{"formula": "a-SiO2 with a Pd3Y overlayer", "xc": "DFT-r2SCAN", "remark": "a learned potential made the glass", "metal gate effective work function [eV]": 4.104, "separated-electrode WF [eV]": 3.530, "work of separation with slabs frozen at the interface geometry [J/m²]": 1.334}